Calculated properties

We ran PET-OMat-S+D3(BJ) (machine-learned potential) on orthorhombic C₂H₆Cl₅SeTa (space group Cmc2₁) and found that its formation energy is -0.78 eV/atom.
We ran PET-OMat-S (machine-learned potential) on Fe6O (space group P-31m) and found that its volume is 13.9 Å³/atom.
We ran PBEsol on monoclinic Sr₂IrAl₂ (space group C2/m) (at the lattice parameters of Sr₂IrGa₂) and found that its density of states within about 0.2 eV of the Fermi level is 0.634 states/eV per atom.
When Zn4SSe3 (space group Pmm2) is calculated with HSE06, the density is 4.933 g/cm³, the mean distance to the nearest neighbour is 2.411 Å, the lattice constant a is 3.983 Å, the lattice constant b is 7.970 Å, the lattice constant c is 5.626 Å and the mean distance from the Zn site to its 4 nearest neighbours is 2.439 Å.